We ran TASK on C4H12Cl2CoN20 in P4nc (pressure: 16 GPa) (remark: doubtful) and found that its hole eff. mass (directional harmonic avg.) is 1.049 m_e. When ZnIn4P4Se in R3m is calculated with PBEsol, the hole eff. mass (directional harmonic avg.) is 0.143 m_e. We ran PBEsol on the yttrium scandium aluminum nitride YSc2AlN4 in C2/m (ε_biax = +2% in the (010) plane, all other strains zero) and found that its hole eff. mass (directional harmonic avg.) is 0.396 m_e, its strain-induced change in total energy is 12.77 meV atom⁻¹ and its avg. in-plane stress (+ = tension) is 8.831 GPa. We ran PBEsol on ordered Mg0.5Cd0.5CN2 in R-3m and found that its hole eff. mass (directional harmonic avg.) is 1.192 m_e, its shear modulus (VRH average) is 24.26 GPa, its E_VRH is 67.31 GPa, its C11 is 125.6 GPa and its C12 is 54.76 GPa. We ran PBEsol on Cu2InAlO4 in P2/m (-0.5% biaxial strain in the (100) plane) and found that its hole eff. mass (directional harmonic avg.) is 1.139 m_e, its strain-induced change in total energy is 0.473 meV atom⁻¹ and its avg. in-plane stress (+ = tension) is -1.088 GPa. When the sodium gallium sulfide NaGaS2 in I-42d is calculated with LDA, the hole eff. mass (directional harmonic avg.) is 0.585 m_e. When Cs2TlBr3 in Immm is calculated with PBEsol (remark: doubtful), the hole eff. mass (directional harmonic avg.) is 1.211 m_e. We ran AK13 on NO2 in P-1 (pressure: 4.5 GPa) (remark: doubtful) and found that its hole eff. mass (directional harmonic avg.) is 1.863 m_e. When BaNa2GeSSe3 in Cmc21 is calculated with r2SCAN, the hole eff. mass (directional harmonic avg.) is 1.107 m_e and the total-energy difference E − E(ordered Cm) is -2.610 meV atom⁻¹. We ran HSE06+D3(BJ) on C10F4N4S4 in P21/c (cell parameters taken from C10H4N4S4) (remark: doubtful) and found that its hole eff. mass (directional harmonic avg.) is 2.447 m_e. We ran MS2 on 9R-ZnS and found that its hole eff. mass (directional harmonic avg.) is 0.430 m_e. Experimentally, ZnS (phase not stated) has a hole mass of 0.59 m_e. We ran r2SCAN+D3(BJ) on C16H11BrO in P21/c (pressure: 1.5 GPa) and found that its hole eff. mass (directional harmonic avg.) is 3.147 m_e. When CH4N2Se in Pmc21 ([100]–[001] shear strain: +1.8%) is calculated with r2SCAN+D3(BJ), the hole eff. mass (directional harmonic avg.) is 1.121 m_e, the strain-induced change in total energy is 0.024 meV atom⁻¹ and the shear stress τ is 0.019 GPa. We ran MVS on the mercury thallium lead bromide HgTl2PbBr4 in C2/m (biaxial ε∥ = -1%, (100) plane) and found that its hole eff. mass (directional harmonic avg.) is 0.458 m_e. When scheelite-type YVO4 in I41/a (-1.2% biaxial strain in the (100) plane) is calculated with r2SCAN (remark: doubtful), the hole eff. mass (directional harmonic avg.) is 2.107 m_e. We ran mTASK on Mg2PbO4 in C2/m (remark: doubtful) and found that its hole eff. mass (directional harmonic avg.) is 2.571 m_e. When CaHfN2 in P4/nmm is calculated with HLE17, the hole eff. mass (directional harmonic avg.) is 0.726 m_e. When ordered Sc0.5Ga0.5YN2 in Cmmm is calculated with r2SCAN, the hole eff. mass (directional harmonic avg.) is 0.365 m_e. We ran rev-vdW-DF2 on α-SnSe in Pnma ([100]–[010] shear strain: +1.2%) and found that its hole eff. mass (directional harmonic avg.) is 0.265 m_e, its median optical transition energy E_med is 2.417 eV, its strain-induced change in total energy is 0.136 meV atom⁻¹ and its shear stress τ is 0.135 GPa. Measurements on unstrained SnSe (orthorhombic, distorted NaCl, Pnma) find a hole mass of 0.15 m_e. We ran mBJ on anti-La2O3-type Mg3N2 and found that its hole eff. mass (directional harmonic avg.) is 0.614 m_e. We ran r2SCAN on ordered Zr0.5Ti0.5GeO4 in I-4 (remark: doubtful) and found that its hole eff. mass (directional harmonic avg.) is 1.626 m_e. When the bismuth sulfide Bi2S3 in P31c (biaxial ε∥ = -1.6%, (0001) plane) is calculated with r2SCAN, the hole eff. mass (directional harmonic avg.) is 0.579 m_e, the strain-induced change in total energy is 2.845 meV atom⁻¹ and the avg. in-plane stress (+ = tension) is -1.017 GPa. We ran non-SCC DFTB+LJ (tight binding) on hexagonal BN (+0.5% [1-100] uniaxial strain) (remark: doubtful) and found that its hole eff. mass (directional harmonic avg.) is 0.943 m_e. When Cs2SnBr4I2 in I4/mmm is calculated with PBEsol (remark: doubtful), the hole eff. mass (directional harmonic avg.) is 0.887 m_e. We ran r2SCAN on double perovskite Sr2CoNbO6 in Fm-3m (remark: doubtful) and found that its hole eff. mass (directional harmonic avg.) is 3.089 m_e. We ran SCAN on Cs2Rb2Mg4Sb3As in I4mm and found that its hole eff. mass (directional harmonic avg.) is 0.546 m_e. We ran PBEsol on LaLuV2O8 in I-4m2 (-0.8% biaxial strain in the (100) plane) (remark: doubtful) and found that its hole eff. mass (directional harmonic avg.) is 1.512 m_e. When CH7N7O4 in Pc (biaxial ε∥ = -2%, (001) plane) is calculated with HISS (remark: doubtful), the hole eff. mass (directional harmonic avg.) is 3.858 m_e. When Fr3Na2AgSbP in R3m is calculated with PBEsol, the hole eff. mass (directional harmonic avg.) is 0.960 m_e. When AlGeTaO6 in P42nm is calculated with PBEsol, the hole eff. mass (directional harmonic avg.) is 1.620 m_e, the shear modulus (VRH average) is 129.5 GPa, the E_VRH is 327.5 GPa, the C11 is 313.5 GPa and the C12 is 190.2 GPa. When the cobalt indium titanium oxide CoIn2TiO6 in R3 is calculated with r2SCAN (remark: doubtful), the hole eff. mass (directional harmonic avg.) is 4.963 m_e. We ran LDA on the lead oxide Pb3O4 in Pbam (pressure: 9 GPa) and found that its hole eff. mass (directional harmonic avg.) is 0.295 m_e.